Computed values

GaAlSe3 (space group R3c, rhombohedral) | GW (G₀W₀@r2SCAN) | theoretical band gap 1.18 eV
M-type LuTaO4 (space group C2/c) | HSE | theoretical band gap 5.67 eV
Na3Sr3P2Sb (space group P-62m, hexagonal) | HSE | theoretical band gap 1.52 eV
(10-10)-oriented CaY2Cu6 surface (space group P6/mmm, hexagonal), 12.5 Å film | SG4 | theoretical band gap 0.00 eV
PbSnSSe (space group Pm, monoclinic), 2D form, 1 layer | HSE | theoretical band gap 1.35 eV
TaMn, (110) film, about 13 Å thick, with Co for the outermost Mn | HSE12 | theoretical band gap 0.00 eV
(100)-oriented SrCo2N2 surface (space group I4/mcm, tetragonal), 9.0 Å film | GGA-PBEsol | theoretical band gap 0.00 eV
Ra2Bi3SbO12 (space group C2, monoclinic) | HSE | theoretical band gap 2.78 eV
(110)-oriented Ir5CuAl4 surface (space group P4/mmm, tetragonal), 4.2 Å film | HSE | theoretical band gap 0.00 eV
(010)-oriented Pb3SnS4 surface (space group P21/m, monoclinic), 6.2 Å film | HSE | theoretical band gap 1.21 eV
CrIrAl2 (space group Fm-3m) | HSE | theoretical band gap 0.00 eV
Bi2GeO5 (space group Cmc21, orthorhombic) | evGW@r2SCAN | theoretical band gap 4.02 eV [observed: Bi2GeO5 (orthorhombic, Cmc21): optical gap = 3.35 eV (powder, nanostructure, from absorption edge near 370 nm, nanosheet microflowers, UV-vis diffuse reflectance)]